DFT results

Within PBE+D4, MgCd2ZnO4 (No. 6) (under biaxial strain of +1.2% in the (001) plane) is found to have a computed min. direct gap of 0.593 eV.
Within GGA-PBE, GaAlO3 (No. 8) ([001]–[010] shear strain: +2.4%) is found to have a direction-averaged hole mass mh (harmonic mean) of 3.382 mₑ, an E_strained − E_unstrained of 0.914 meV/atom and a shear stress of 1.181 GPa.
rocksalt SnTe (under biaxial strain of -3% in the (001) plane) was studied in SevenNet-0 (machine-learned potential), where its E_strained − E_unstrained equals 22.96 meV/atom and its mean in-plane stress (negative in compression) equals -3.805 GPa.
VMo2N3 (P-3m1) was studied in SevenNet-0 (machine-learned potential), where its min. optical phonon freq. at Γ (imag. as negative) equals 69.56 cm^-1.
orthorhombic ZnGeN2 (under biaxial strain of -1% in the (001) plane) was studied in PBE+D3, where its computed min. direct gap equals 1.775 eV. In experiments on unstrained ZnGeN2 (orthorhombic, Pna21), the band gap is 3.3 eV (direct).
Within r²SCAN, NiPdGe2 (No. 31) (under biaxial strain of -3% in the (001) plane) is found to have an atomic volume of 14.4 Å³/atom.
TiO2(B) (C2/m) was studied in PBE+U, where its computed min. direct gap equals 3.384 eV. Measurements on TiO2 (anatase, I41/amd) find a smallest direct gap of 3.5 eV.
A sheet of Ni2SeTe (uniaxial Δa/a0 = +1.2%, with a the shortest lattice vector) was studied in rSCAN (remark: doubtful), where its work function Φ equals 5.08 eV.
Se (No. 152) ((0001) in-plane biaxial strain of +2%, no out-of-plane cell relaxation) was studied in PBE+D3(BJ) (remark: doubtful), where its static dielectric constant κ equals 21.4. Experiment gives unstrained Se (trigonal, P3121) a static permittivity of 8.5.
HfPt2CoSi4 (Pm) (on the lattice of TiPt2CoSi4) was studied in GGA-PBEsol, where its average DOS within approximately ±0.2 eV of the Fermi level equals 0.356 states/eV per atom.
Within GGA-PBE, B2 AuZn ([001]–[110] shear strain: +4.5%) (remark: without LO-TO splitting) is found to have a highest phonon wavenumber at q = 0 (without LO–TO splitting) of 149 cm^-1.
Within AM05+U, dolomite CaMgC2O6 is found to have an electron effective mass m* of 1.99 mₑ.